DFT results

Crystal & Space group & System & Method & Remark & ⁸⁹Y isotropic hyperfine coupling constant [MHz] & A_dip(⁸⁹Y) (A∥ = A_iso + 2A_dip) [MHz] \\
\hline
HZO (HfZrO4) & Pc & yttrium–yttrium complex (Y_Hf–Y_Zr), polar orthorhombic phase, Hf and Zr in alternate (001) planes, charge -1, spin 1/2, about C1 symmetry, nucleus: Y with 7 O at 2.20 to 2.34 Å, part of the defect, 3.9 Å from the atom with the most spin & HSE06 & this charge is never the stable one; the isotropic part lacks core polarization & 0.54 & -0.05 \\